Calculated properties

When SiHF2(a) → SiF2(a) + H(a) on Ti5Si3(0001)-Si/Ti is calculated with optB88-vdW//rev-vdW-DF2 (remark: not checked against measurements; the program warned about an electronic state), the reaction energy (each species adsorbed separately) is -0.79 eV.
We ran binary-encounter-Bethe (BEB) theory on G0W0 levels//ωB97X-D3(BJ) on gaseous ZnEt(NEt2) (name: (diethylamido)(ethyl)zinc) (remark: not checked against measurements) and found that its total electron-impact ionization cross section at 50 eV is 21.8 Å², its total electron-impact ionization cross section at 70 eV is 23.2 Å², its total electron-impact ionization cross section at 100 eV is 22.8 Å², its total electron-impact ionization cross section at 200 eV is 18.7 Å², its total electron-impact ionization cross section at 500 eV is 11.4 Å² and its total electron-impact ionization cross section at 1000 eV is 7.06 Å².